First-principles data

We ran r2SCAN+rVV10 on the band of the bend of OH bonded to Si (mixed with the motion of the slab's own bonds; Si-O stretch of OH bonded to Si; the lower in wavenumber of 2 such; 2 modes per cell) at the reacting site before the step O-HfCl3* + O → O-HfOCl2* + Cl (earlier: HfCl4 binds at O-H and loses Cl as HCl) on Q³ α-cristobalite SiO₂(101) surface (4.9 SiOH nm⁻²) (cell area 1.6 nm²) (remark: not checked against measurements; less sure, as it couples to atoms that were held) and found that its infrared intensity (per cell, field normal to the surface) is 71 km/mol.
When a non-defective N atom near the Si₄O₅N₂/Si(001) interface (0.6 Å into the Si from interface 1, total charge +1, reaction: H in a bond of the channel → H on the interface's N) is calculated with HISS (remark: one path at one site in one model; the products have a lower arrangement; not checked against measurements), the reverse barrier is 1.36 eV and the reaction energy (final less initial state) is 0.22 eV.
When the band of the symmetric Si-Cl stretch of Cl bonded to Si (mixed with the Si-Si stretch of SiH bonded to two Cl and Si; one mode per cell) at the reacting site after the step SiHCl3(g) → SiHCl2* + Cl* (at two neighbouring top atoms (bare Si and bare Si)) on otherwise H-covered Si(111) (1.2 nm² cell) is calculated with rev-vdW-DF2 (remark: not checked against measurements; the product may have lower forms), the infrared intensity (per cell, field normal to the surface) is 25 km/mol.
We ran rev-vdW-DF2 on the band of the antisymmetric N-H stretch of weakly hydrogen-bonded NH2 bonded to Si (one mode per cell) at the reacting site after the step N-HfCl3* + N2H4 → N-HfCl2(NHNH2)* + HCl (earlier: HfCl4 binds at N-H and loses Cl as HCl) on β-Si3N4(0001) with 6.0 NH2 and 6.0 NH per nm² (1.5 nm² cell) (remark: not checked against measurements; the product may have lower forms) and found that its infrared intensity (per cell, field normal to the surface) is 5.3 km/mol.
When a Pt-on-Ti substitution (Pt_Ti) in rutile titanium dioxide (space group P4₂/mnm) (total magnetization (μB): 1 for q = -1, 0 for q = -2) is calculated with HSE06 (remark: the spin is unsure; depends on the cell's size), the transition level above valence band (-1/-2) is 3.11 eV and the transition level below conduction band (-1/-2) is 0.31 eV.
We ran r2SCAN on an In atom (bonded to 6 O at 2.08 to 2.39 Å) in amorphous In-Ga oxide (In:Ga = 2:1) (defect-free, quenched sample 3) (remark: such values missed their lab check, which had only other elements; a learned potential made the glass) and found that its quadrupole coupling C_Q of ¹¹⁵In is -139 MHz and its field-gradient asymmetry η is 0.74.
We ran HSE06 on a vanadium-on-La substitution in hexagonal lanthana (space group P3̄m1) (charge +1, spin 1/2, about Cs symmetry, nucleus: La with 7 O at 2.37 to 2.72 Å, 3.97 Å from the atom with the most spin, mean of 2 alike) (remark: hardly checked against measurements for such a metal; the isotropic part lacks core polarization) and found that its isotropic ¹³⁹La hyperfine coupling a is -2.63 MHz and its axial ¹³⁹La hyperfine coupling b (A∥ = a + 2b) is -0.26 MHz.
When F on C's site next to vanadium (V, which isn't a vacancy) on Si's site in 4H-SiC (space group P63mc) (4H polytype, charge +1, spin 3/2, on the hexagonal site of C and the quasi-cubic site of Si, about C1 symmetry) is calculated with DD-PBE0 on HSE06 geometries (remark: this charge is never the stable one; a state with opposed spins is lower; the ground state is unsure), the net spin on all the C atoms is 0.21 electrons, the net spin on all the F atoms is 0.14 electrons, the net spin on all the Si atoms is 0.67 electrons and the net spin on all the V atoms is 1.97 electrons.